Calculated properties

| Compound | Symmetry | System | Method | Result |
|---|---|---|---|---|
| Sc₃Y₂N₅ | R3̄m, No. 166 | - | PET-OMat-S (machine-learned potential) | VRH shear modulus G 129.9 GPa; VRH Young's modulus 311.8 GPa; C11 346.7 GPa; C12 92.17 GPa; C13 79.77 GPa; C33 362.9 GPa |
| Ba2CaMoO6 | Fm-3m | -3% biaxial strain in the (001) plane | PBE | lowest optical phonon frequency at Γ (imaginary shown as negative) -133.2 1/cm; average high-frequency dielectric constant 4.831; directionally averaged long-wavelength refractive index 2.198; Δn (n_e − n_o) -0.012 |
| InAl₂P₃ | P3m1, No. 156 | - | HSE06 | calculated bandgap energy 2.06 eV |
| ZnMnSeTe | Pm, No. 6 | - | PBEsol | calculated bandgap energy 0.00 eV |